DFT results

HSE06 hybrid DFT predicts that a H–Y defect pair (H$_\text{i}$–Y$_\text{Al}$) in α-Al$_{2}$O$_{3}$ (ground-state configuration in each charge state) (remark: not checked against measurements) has a relaxation volume in charge state +1 with the Fermi level at the valence band maximum of 16.0 Å^3, a relaxation volume for q = +1, E$_{F}$ at the CBM of 24.2 Å^3, a strain derivative of the defect formation energy, dE_f/dε, for biaxial tension in the (001) plane, q = +1, E$_{F}$ at the VBM of -387 meV/%, a lowest slope of formation energy vs. tensile strain among defect orientations, uniaxial stress along [100], charge +1, Fermi level at the valence band maximum of -158 meV/% and a maximum strain derivative of the defect formation energy over orientations, uniaxial tension along [100], charge state +1, Fermi level at the VBM of -107 meV/%. r2SCAN meta-GGA predicts that Be on Ga's site next to interstitial Li in beta-Ga2O3 [C2/m] (in its lowest form at each charge) (remark: not checked against measurements) has a relaxation volume ΔV$_{rel}$ of the 0 charge state of 1.2 Å^3, a dE_f/dε for biaxial strain in the (001) plane, tension positive, q = 0 of -2 meV/% and a slope of defect formation energy vs. axial tensile strain, uniaxial stress in the [100] direction, q = 0 of -89 meV/%.